First-principles data

formula  case  theory  solute-to-nearest-Cu distance for the Zr solute [Å]  solute-to-nearest-Al distance for the Zr solute [Å]  Voronoi volume of the Zr solute [Å^3]
Zr substituting for Al at the (112)[1-10] symmetric tilt grain boundary in θ-CuAl2  most stable site, one solute atom per 0.83 nm²  DFT (r2SCAN)  2.72  2.80  16.9